First-principles data

Formula, Symmetry, Theory, Result
trigonal CuNi2O3, "P-3m1, no. 164", r²SCAN, magnetization M 0.50 μB/atom
rhombohedral MgZn5O6, "R3, no. 146", rigid-ion Morse (force field), B_0 145 GPa